Calculated properties

Q: What does r²SCAN give for Ca2HfPt4Si3 (#115)?
A: The resistivity–mean free path product along the worst axis is 24.2 ×10⁻¹⁶ Ω m².